With r²SCAN, we obtain for O trapped at a vacancy in Ru (P6_3/mmc) (nearest neighbors of O: 3 Ru) (remark: rough, from a coarse k-mesh) an Ω_rel of 0.1 Å3.

With r²SCAN+rVV10, we obtain for initially bare α-Al2O3(0001), after replacing 0.7 O per nm² by 2 Cl each (1.37 nm² cell) (remark: from a provisional projection) an avg. ICOHP (Al–O back bonds, intact), before modification, surface Al binding 1 added Cl of -6.94 eV and a mean ICOHP of the intact Al–O back bonds after modification, for surface Al bonded to 1 added Cl of -5.85 eV.

Calculations on an In atom (bonded to 5 O; to 6 O without the defect; 3.61 Å from the defect) at an O vacancy holding one H (charge -1; as H on metal; the missing O was bonded to 1 In and 3 Zn; nearest metals Zn at 1.5 Å, Zn at 2.0 Å, Zn at 2.1 Å, In at 2.1 Å and In at 3.5 Å) in amorphous In-Zn oxide (In:Zn = 1:3) with HSE06 on r²SCAN geometries (remark: such values missed their lab check, which had only other elements; a learned potential made the glass; it may ionize in a larger cell; metals trap two of the electrons, and in HSE06 such forms are almost never as stable as charge +1) yield an indium-115 quadrupolar coupling C_Q of 302 MHz.

With r²SCAN on HSE06 geometries, we obtain for V_N in β-Si3N4 (charge 0, spin 1/2, on the N site with 3 Si at a mean 1.73 Å, about Cs symmetry, nucleus: N with 3 Si at 1.72 to 1.75 Å, 4.59 Å from the atom with the most spin) an e²Qq/h (¹⁴N) of -2.17 MHz and a site spin magnetisation (Voronoi-cell integration) of 0.061 electrons.

Calculations on an antiparallel bilayer of PtSe2 with its upper layer shifted 1/6 of the cell's long diagonal from AbC CbA stacking (under a vertical pressure of 1 GPa, sites lettered from the bottom, anions in capitals, AbC AcB is at 1/3) with r²SCAN+rVV10 (remark: not checked against measurements) yield an energy (enthalpy) change on going from AbC AcB to this stacking of 111.29 meV per unit cell, a vdW gap d_vdW (atomic plane to atomic plane) of 3.317 Å and an electrostatic potential offset between vacuum plateaus (top minus bottom) of 16.0 mV.

With B3LYP-D4/C-PCM with 12 explicit outer waters, we obtain for the aqueous species In(HS)(H2O)5²⁺ (octahedral, singlet; ligand, in any protonation state: sulfide) a mean bond length from In to HS of 2.498 Å, a mean In–O(water) bond distance of 2.245 Å, a count of donated hydrogen bonds to outer-sphere water of 10 and a number of H-bonds accepted from outer-shell waters of 4.

With r²SCAN+rVV10, we obtain for thiophene adsorbed on bare monoclinic WO3(001) (coverage 0.92 per nm², intact) an adsorption-induced deformation energy of the surface of 0.10 eV, an adsorbate distortion energy of 0.01 eV, an interaction energy of the deformed adsorbate and surface of -0.92 eV and a dispersion component of the adsorption energy from the nonlocal correlation functional of -0.39 eV.

Calculations on multilayer WSe2 with 4 layers ordered AbA, BcB, AbA, BaB from the bottom up (stacking sequence read from the bottom up, capital letters denote anions) with HSE06 on r²SCAN+rVV10 geometries (remark: not checked against measurements) yield a difference in mean electrostatic potential at the atomic sites (layer 2 minus layer 1, counted from the bottom) of -36.1 mV, a difference in mean electrostatic potential at the atomic sites (layer 3 minus layer 2, counted from the bottom) of 44.1 mV and a difference in mean electrostatic potential at the atomic sites (layer 4 minus layer 3, counted from the bottom) of -7.1 mV.

With rev-vdW-DF2, we obtain for chlorine adatom layer on the silicon-terminated (112) surface of the tetragonal polymorph of WSi2 (supercell area of 1.24 nm²) (remark: the surface itself rearranges) a surface work function at 10.5 adsorbates/nm² of 5.43 eV and a Bader net charge per adsorbed species (mean) at 10.5/nm² of -0.69 e.

Calculations on a slab model of the tetragonal ZrO2 (101) surface (P42/nmc, free-standing, 6 cation layers) (indexed on a 3.6 × 3.6 × 5.2 Å cell, bare, doped with 1 Ge for Zr per 45 Å² cell, dopants in the outermost cation layer) with one-shot HSE06 on r²SCAN+rVV10 orbitals and geometries (remark: not checked against measurements; the k-mesh can miss a band edge) yield an E_vac − E_VBM at the surface closest to the dopants of 7.79 eV, an IP (far surface) of 7.79 eV, a χ (dopant-side surface) of 2.41 eV, an E_vac − E_CBM at the far surface of 2.40 eV and a computed E_g (counting any surface states) of 5.39 eV.

Calculations on the reaction Hf(NMe2)4 → Hf(NMe2)3* + NMe2* (Hf(NMe2)4 = tetrakis(dimethylamido)hafnium) at a full inhibitor layer of chlorotrimethylsilane (bound by SiMe3Cl → SiC3H9* + Cl*; 2.0 per nm²) on clean (110) surface of tungsten (in-plane cell area 1.48 nm², pressure of the gas 10 Pa) with transition-state theory on rev-vdW-DF2//r²SCAN+rVV10 (remark: not checked against measurements; from a constrained structure, not a true saddle; the inhibitors move aside, over an unknown barrier; with estimated vibrations) yield a log10 k_fwd (k_fwd in s⁻¹, adsorbed reactant) at 250 °C of -0.2.

Calculations on the dissociation of adsorbed CHNH2 into adsorbed CHNH and H on Mo(110) with optB88-vdW//rev-vdW-DF2 (remark: the same calculation in rev-vdW-DF2 missed its lab check) yield a forward activation barrier from the adsorbed reactant of 0.74 eV.

With GGA-PBEsol, we obtain for a (110) superlattice of rutile TiO2 and HfO2 (3 and 1 cation planes in turn, stress-free, space group Pm, the ideal rutile cell's axes a ≤ b, single domain at 0 K and fixed strain) (remark: the same calculation in r2SCAN+rVV10 missed its lab check; the rutile cell can't hold a distortion that may lower it; the cell is polar, so this may be a frozen ferroelectric's response; undoped rutile TiO2 comes out much too soft) an average static dielectric constant of 105, a static ε_r normal to the layers of 91.5, an ε_s along a of 61.6, a static dielectric constant along b of 61.6 and a static permittivity ε_c of 192.

Calculations on XeF2/TiN(100), clean surface (coverage 0.86 per nm², reacted: split into Xe (on Ti) and 2 × F (on Ti), 2 Xe-F bonds opened) with rev-vdW-DF2 (remark: the same calculation in r2SCAN+rVV10 missed its lab check) yield a ΔE_ads, reactive, from the gas phase (exothermic < 0) of -7.34 eV.

Calculations on diffusion of the Al self-interstitial along the coincidence interface of Al3Sc(111) with O-terminated α-quartz SiO2(0001) (domain-matched at 3:4 surface unit cells, 30° twist, SiO2 carrying strains of 1.7% and 1.7%) with RPBE (remark: the same calculation in r2SCAN missed its lab check; an idealized interface; a lower structure may exist) yield a migration energy along [10-1] of 1.25 eV, a migration energy along [-12-1] of 1.25 eV, a minimum migration barrier over directions, relative to the bulk value of 1.20 eV and a migration barrier in the easiest direction minus the bulk's, plus the segregation energy of -1.31 eV.

Calculations on a nearest-neighbor Cu_i–Zn_Si pair in diamond cubic Si (Fd-3m) (charge 0, spin 1/2, about Cs symmetry, nucleus: Si with 3 Si at 2.34 to 2.36 Å, 1 Zn at 2.42 Å and 1 Cu at 2.64 Å, 3.93 Å from the atom with the most spin) with HSE (remark: rough, as it's sensitive to the k-mesh; the isotropic part lacks core polarization) yield a ²⁹Si A-tensor principal component of least magnitude of 9.13 MHz, a ²⁹Si hyperfine parameter A_2 (principal values ordered by magnitude) of 11.3 MHz and a largest-magnitude principal value of the ²⁹Si hyperfine tensor of 12.2 MHz.